Simulation summary

iron(III) iodide (FeI$_{3}$) [R$\bar{3}$, rhombohedral] was studied in HISS, where its net magnetic moment μ equals 1.2 μB/atom.